First-principles data

compound, system, theory, remark, "shortest Nb–N bond length, q = +1 [angstrom]", off-center displacement of Nb (charge state +1) [angstrom], "shortest Nb–N bond length, q = 0 [angstrom]", off-center displacement of Nb (charge state 0) [angstrom], "shortest Nb–N bond length, q = -1 [angstrom]", off-center displacement of Nb (charge state -1) [angstrom]
beta-N4Si3, silicon-site niobium, DFT-HSE06, this charge state isn't settled, 1.90, 0.13, 1.93, 0.24, 1.96, 0.36